{"formula": "ordered Hf₀.₅Ti₀.₅S₂", "sg": "P3̄m1", "case": "(0001) plane strained biaxially by +2%, remaining dimensions unchanged", "xc": "PET-OMat-S+D3(BJ) (machine-learned potential)", "elastic strain energy [meV per atom]": 7.997, "average in-plane stress (σxx + σyy)/2 (tensile > 0) [GPa]": 3.171}
{"formula": "ordered Sn₀.₂₅Si₀.₂₅Ge₀.₅", "sg": "C2/m", "case": "(001) in-plane biaxial strain of -1%", "xc": "GGA-PBE", "elastic strain energy [meV per atom]": 2.095, "average in-plane stress (σxx + σyy)/2 (tensile > 0) [GPa]": -1.264}
{"formula": "ordered Ta₀.₇₅Nb₀.₂₅Co₂", "sg": "R3m", "case": "(0001) in-plane biaxial strain of -1.5%", "xc": "PET-OMat-S (machine-learned potential)", "elastic strain energy [meV per atom]": 8.058, "average in-plane stress (σxx + σyy)/2 (tensile > 0) [GPa]": -6.936}
{"formula": "molybdenum ditelluride (MoTe₂)", "case": "two-dimensional crystal, biaxial in-plane strain ε = +1.6%", "xc": "MACE-MPA-0 (machine-learned potential)", "elastic strain energy [meV per atom]": 5.081, "mean in-plane 2D stress (positive = tensile) [N/m]": 1.318}
{"formula": "ordered InP₀.₂₅Sb₀.₇₅", "sg": "Pmm2", "case": "+3.6% [001] uniaxial strain, lateral dimensions fixed", "xc": "MACE-MPA-0 (machine-learned potential)", "elastic strain energy [meV per atom]": 7.542, "uniaxial normal stress (compression negative) [GPa]": 1.983}
{"formula": "ordered Ge₁.₅Si₁.₅N₄", "sg": "P6̄", "case": "(0001) plane strained biaxially by +2.4%, remaining dimensions unchanged", "xc": "PET-OMAD-S (machine-learned potential)", "elastic strain energy [meV per atom]": 19.45, "average in-plane stress (σxx + σyy)/2 (tensile > 0) [GPa]": 10.96}
{"formula": "Nb1 S3 Se2 Ta2 Te3 W1", "sg": "P3m1", "case": "(0001) in-plane biaxial strain of -3%", "xc": "DFT-LDA", "remark": "doubtful: it includes the strain energy of another functional's geometry", "elastic strain energy [meV per atom]": -24.80}
{"formula": "Ga1 N6 Sc5", "sg": "P4/mmm", "case": "(001) plane strained biaxially by +2%, remaining dimensions unchanged", "xc": "MACE-MPA-0+D3(BJ) (machine-learned potential)", "elastic strain energy [meV per atom]": 12.37, "average in-plane stress (σxx + σyy)/2 (tensile > 0) [GPa]": 8.464}
{"formula": "beta-lithium nitride", "case": "(101̄0) in-plane biaxial strain of +1.5%", "xc": "MACE-MPA-0 (machine-learned potential)", "elastic strain energy [meV per atom]": 1.750, "average in-plane stress (σxx + σyy)/2 (tensile > 0) [GPa]": 2.050}
{"formula": "α-calcium pentafluoroaluminate", "sg": "C2/c", "case": "under +3% shear between [001] and [010]", "xc": "GGA-PBE", "elastic strain energy [meV per atom]": 2.055, "tangential stress [GPa]": 1.614}
{"formula": "Al3 N7 Sc2 Y2", "sg": "R3̄m", "case": "(0001) plane strained biaxially by +3.6%, remaining dimensions unchanged", "xc": "PET-OMat-S (machine-learned potential)", "elastic strain energy [meV per atom]": 39.58, "average in-plane stress (σxx + σyy)/2 (tensile > 0) [GPa]": 14.84}
{"formula": "C2 Hf1 Ta1", "sg": "Pm", "case": "under +3% shear between [001] and [010]", "xc": "PET-MAD-S 1.6 (machine-learned potential)", "elastic strain energy [meV per atom]": 6.449, "tangential stress [GPa]": 5.957}
{"formula": "ordered Ba₀.₅Ca₀.₅Hf₀.₅Zr₀.₅O₃", "sg": "I4̄", "case": "(100) in-plane biaxial strain of -0.5%", "xc": "r2SCAN meta-GGA", "elastic strain energy [meV per atom]": 0.798, "average in-plane stress (σxx + σyy)/2 (tensile > 0) [GPa]": -1.764}
{"formula": "O14 Sn1 Ti3 Y4", "sg": "R3̄m", "case": "under +1.5% shear between [11̄00] and [112̄0]", "xc": "PET-MAD-S 1.6 (machine-learned potential)", "elastic strain energy [meV per atom]": 0.911, "tangential stress [GPa]": 1.639}
{"formula": "antimony tritelluride (Sb₂Te₃)", "sg": "R3̄m", "case": "(0001) in-plane biaxial strain of -3%", "xc": "PBE+D3(BJ)", "elastic strain energy [meV per atom]": 13.17, "average in-plane stress (σxx + σyy)/2 (tensile > 0) [GPa]": -2.197}
{"formula": "Ce1 Co2 La1 Si2", "sg": "P4mm", "case": "(001) in-plane biaxial strain of -1%", "xc": "PET-OMat-S (machine-learned potential)", "elastic strain energy [meV per atom]": 1.794, "average in-plane stress (σxx + σyy)/2 (tensile > 0) [GPa]": -1.239}
{"formula": "Co4 Ru1 Si10", "sg": "I4/mmm", "case": "(001) plane strained biaxially by +2%, remaining dimensions unchanged", "xc": "PET-OMat-S (machine-learned potential)", "elastic strain energy [meV per atom]": 8.829, "average in-plane stress (σxx + σyy)/2 (tensile > 0) [GPa]": 5.063}
{"formula": "wurtzite cuprous chloride", "sg": "P6₃mc", "case": "+0.8% [11̄00] uniaxial strain", "xc": "DFT-LDA", "remark": "doubtful: it includes the strain energy of another functional's geometry", "elastic strain energy [meV per atom]": 1.607}
{"formula": "lead(IV) sulfide (PbS₂)", "sg": "I4/mcm", "case": "(100) in-plane biaxial strain of +1%", "xc": "GGA-PBEsol", "elastic strain energy [meV per atom]": 0.769, "average in-plane stress (σxx + σyy)/2 (tensile > 0) [GPa]": 0.587}
{"formula": "ordered Zr₀.₅Ti₀.₅N", "sg": "P4/mmm", "case": "+1% [001] uniaxial strain", "xc": "PET-OMat-S (machine-learned potential)", "elastic strain energy [meV per atom]": 1.486, "uniaxial normal stress (compression negative) [GPa]": 4.202}
{"formula": "Ni5 Pd2 Pt1 Si8", "sg": "Pm", "case": "(100) in-plane biaxial strain of -4.5%", "xc": "PET-OMat-S (machine-learned potential)", "elastic strain energy [meV per atom]": 34.99, "average in-plane stress (σxx + σyy)/2 (tensile > 0) [GPa]": -9.920}
{"formula": "Ta1 W2", "sg": "Fmmm", "case": "+1.5% [010] uniaxial strain", "xc": "PET-OMAD-S (machine-learned potential)", "elastic strain energy [meV per atom]": 2.563, "uniaxial normal stress (compression negative) [GPa]": 3.454}
{"formula": "Fe7Ni", "sg": "C2/m", "case": "-2% biaxial strain in the (001) plane", "xc": "EAM (force field)", "elastic strain energy [meV per atom]": 12.34, "average in-plane stress (σxx + σyy)/2 (tensile > 0) [GPa]": -8.701}
{"formula": "Ba2 O9 Sr1 Ti3", "sg": "Cmmm", "case": "(001) in-plane biaxial strain of +2%", "xc": "SevenNet-l3i5 (machine-learned potential)", "elastic strain energy [meV per atom]": 9.323, "average in-plane stress (σxx + σyy)/2 (tensile > 0) [GPa]": 5.634}